Bi2Si3O9 [P63/m], Au substituting for Si, 1 in 6 | HSE | lattice constant a 6.819 Å | lattice constant c 9.771 Å | mean distance from the doped site to its 4 nearest neighbours 1.971 Å | change in volume per atom 0.143 %
potassium copper trifluoride [Pm-3m, cubic] | r²SCAN | lattice constant a 3.999 Å
BaRuP [P4/nmm, tetragonal] | r²SCAN | lattice constant a 4.057 Å | lattice constant c 10.00 Å | density 5.434 g/cm³ | mean distance to the nearest neighbour 2.665 Å | mean distance from P to its 4 nearest neighbours 2.331 Å
Ir5Co9 [P3m1, trigonal], Mn_Co (site 2 of 9), doped with 11.1% manganese | GGA-PBEsol | lattice constant a 2.616 Å | lattice constant c 28.32 Å | mean distance from the doped site to its 12 nearest neighbours 2.566 Å | change in volume per atom -0.158 %